DFT results

With r²SCAN, we obtain for a neutral V vacancy in TiVO3 (R32) (40-atom cell) (remark: doubtful: the moment doesn't fit the electron count, so bands are partly filled on this k-mesh) a total magnetic moment per cell of 2.394 Bohr magnetons and a largest on-site spin moment of 1.795 Bohr magnetons. With GGA-PBEsol, we obtain for the (101̄0) facet of hexagonal In₃NiCa₃Ge₂ (P6̄2m) (18.9 Å thin film) a work function of 3.31 eV.